Calculated properties

formula  symmetry  system  functional  remark  result
CoAl(001)/KNbO3(001)/CoAl(001) capacitor (P4mm film, Co-terminated electrodes) under short-circuit boundary conditions  -  16 cation planes thick, ending in NbO2 below and KO above, CsCl-type CoAl strained to fit the film, abrupt single-domain model, polarized toward the top interface, reached by spontaneous reversal from the opposite polarity  PBEsol on r²SCAN+rVV10 geometries  not checked against measurements; sensitive to the k-mesh; carriers spilled into the film in r2SCAN+rVV10, so barriers and fields reflect a pinned band edge, not the interface  internal electric field along the film normal (positive along the polarization) -1.6 MV/cm
c-In2O3  -  Tc_In, charge +3, spin 1/2, on the In site with 6 O at a mean 2.19 Å, about C2 symmetry, nucleus: In with 6 O at 2.10 to 2.34 Å, 3.4 Å from the atom with the most spin, mean of 2 alike  hybrid DFT (HSE06)  the isotropic part lacks core polarization  A_iso(¹¹⁵In) 92.9 MHz; b(¹¹⁵In) (A∥ = a + 2b) 5.55 MHz
O/Ir(100) (single adatom)  -  -  DFT (PBEsol)  not checked against measurements  adatom binding energy relative to the free atom (negative = bound) -5.513 eV
gas-phase reaction SiCl(CH3)(OH)2 + H2O → SiCl(OH)3 + CH4  -  -  ωB97X-D3(BJ)  -  new Si–O bond length in the first product 1.62 Å; MBO(Si–O) for the new bond in the first product 1.29; partial atomic charge (Hirshfeld) on Si in product 1 0.52 e; length of the new hydrogen–carbon bond in the second reaction product 1.10 Å; second-product Mayer bond order for the newly created H–C bond 1.00
Si dangling bond back-bonded to two C and one O near the SiO2/3C-SiC(001) interface  -  0.8 Å into the 3C-SiC from interface 1, total charge 0, reaction: Si• + H2 → Si-H + H  DFT (r2SCAN)  one path at one site in one model; the products have a lower arrangement; the same calculation in HSE06 missed its lab check  EFS − E(DB⁰) − E(H2, gas) 1.46 eV
amorphous InGaZnO4 surface carrying 6.9 × 10¹⁴ OH/cm²  -  band of the Si-O stretch of OH bonded to Si (mixed with the Si-O stretch of O bonded to Ga and Si; one mode per cell) at the reacting site after the step O-Si(SiCl3)Cl2* + H2O → O-Si(SiCl3)Cl(OH)* + HCl (earlier: Si2Cl6 binds at O-H and loses Cl as HCl; SiCl3 = trichlorosilyl), slab model with a cell area of 1.2 nm²  r²SCAN+rVV10  one small patch, and a learned potential made the glass; the product may have lower forms  mean length of the bonds involved in the stretch 1.604 Å; longitudinal Cartesian force constant between the bonded atoms 31.2 eV/Å²; assigned motion's contribution to the vibrational band 59 %
pure Ag (fcc) Σ9 (221)[1-10] symmetric tilt boundary  -  80-site bicrystal, 5.8 Å wide at its narrowest, GBs every 14 Å, 450 eV basis cutoff, strained along the GB normal at 0 K with lateral lattice constants fixed, ε = 0 at the pristine bicrystal length, positive = tensile  RPBE  -  σnn(ε = 0%) -0.3 GPa; σnn(ε = 3%) 2.2 GPa; σnn(ε = 6%) 3.9 GPa; σnn(ε = 9%) 5.2 GPa; σnn(ε = 10.5%) 5.6 GPa; σnn(ε = 11.25%) 5.0 GPa
Bi3SbTe6  R-3m  interstitial Ta, an ordered alloy  hybrid DFT (HSE06)  a charge may not be stable; a lower state may be missing; this method missed its lab check on levels  FWHM at 300 K of the luminescence from hole capture by a centre of charge +2 0.21 eV
amorphous oxide with a metal composition of In:Ga:Zn = 3:2:1  -  O atom (bonded to 1 In, 1 Ga and 2 Zn; 2.70 Å from the defect) at interstitial H (charge -1; as a hydroxyl; nearest metals Zn at 2.4 Å, Zn at 2.6 Å, Ga at 2.7 Å, In at 2.7 Å and In at 3.0 Å)  LAK on r²SCAN geometries  such values missed their lab check; a learned potential made the glass; metals trap two of the electrons, and in HSE06 such forms are almost never as stable as charge +1; includes a lasting rearrangement of the glass  oxygen-17 quadrupolar coupling C_Q 2.00 MHz
MgSe2Zn  #115  As_i, chemically ordered alloy  r²SCAN+rVV10 with HSE06 band edges  a lower state may be missing; the guest may have taken a host atom's site; an unsure finite-size correction; a charge may not be stable; the host's gap may be too narrow  E(+3/+2) - E_VBM 0.48 eV; E_CBM - E(+3/+2) 2.47 eV
Al(CH3)2Cl adsorbed on the Cl-precovered (6.6 nm⁻²), Al/Co-terminated CoAl(110) surface  -  periodic surface cell of 0.91 square nanometres  r²SCAN+rVV10//rev-vdW-DF2  the same calculation in rev-vdW-DF2 missed its lab check on clean surfaces; the energy of spin polarization is rev-vdW-DF2's; an adsorbed state may be short-lived; it may split as it lands; the slab's lower magnetic state isn't used; it binds differently on the clean surface  change in adsorbate binding energy from the clean surface (positive = weakened, negative = strengthened) 1.23 eV
GaP (F-43m) with Te on 3.12% of the P sites (7.7×10²⁰ cm⁻³)  -  periodic array of neutral dopants, at the undoped r2SCAN lattice, no spin-orbit coupling  HSE06 on r²SCAN geometries  not checked against measurements  doped-to-undoped band velocity ratio at the Fermi surface, corrected for supercell band folding 1.03; spectral weight of the unfolded band at the Fermi surface 88 %; tellurium admixture in the band at the Fermi energy 2.8 %; Fermi-surface band character from the original atom on the dopant site, before substitution 1.2 %
hydroxylated m-HfO2(-111) with 2.3 terminal OH, 2.3 bridging OH and 2.3 H2O per nm²  -  O atom (in C5H7O2; bonded to C; accepting 3 H bonds from O) of reacted acetylacetone (enol) (split into C5H7O2 (on Hf) and H (on O)), adsorption density 0.76 nm⁻²  r²SCAN+rVV10  other products may be lower  interatomic distance between bonded O and C atoms 1.26 Å; shortest accepted hydrogen-bond distance r(H···A) with O as donor 1.63 Å; height z (z = 0 at the top heavy atom of the adsorbate-free surface) 1.2 Å
NH2/NH-terminated amorphous Si3N4 (4.3 NH2/nm², 4.3 NH/nm²)  -  band of the C-H stretch of CH3 bonded to N (the 2nd highest in wavenumber of 3 such; one mode per cell) at the reacting site after the step N-H* + Hf(NMe2)4 → N-Hf(NMe2)3* + HNMe2, slab model with a cell area of 1.2 nm²  rev-vdW-DF2  not checked against measurements; one small patch, and a learned potential made the glass; the product may have lower forms  integrated IR absorption intensity per cell, polarised along the surface normal 0.9 km/mol
W  Im-3m  O-O pair (interstitial O), 108-site supercell, 2.11 Å apart, sharing 2 host neighbours, each O beside 4 W  DFT (r2SCAN)  not checked against measurements; the interaction reaches far, so further shells and periodic images may matter  binding energy Eb (positive values indicate an attractive interaction) 0.768 eV
amorphous oxide with a metal composition of In:Ga:Zn = 1:1:4  -  O atom (neighbours Zn at 1.96 Å (which has 4 O), In at 2.06 Å (3 O), In at 2.06 Å (4 O); 4.24 Å from the defect) at an O vacancy holding one H (charge 0; as H on metal; the missing O was bonded to 1 Ga and 2 Zn; nearest metals Ga at 1.9 Å, Zn at 2.0 Å, Zn at 2.3 Å, In at 2.8 Å and Zn at 3.5 Å)  DFT (r2SCAN)  not checked against measurements; a learned potential made the glass; it may ionize in a larger cell; this form is never the stable one in HSE06  Fermi contact coupling A_iso of ¹⁷O -64.0 MHz; ¹⁷O HFC tensor principal value of least magnitude -46.0 MHz; intermediate-magnitude principal value of the ¹⁷O hyperfine tensor -46.0 MHz; ¹⁷O hyperfine tensor eigenvalue of greatest magnitude -102 MHz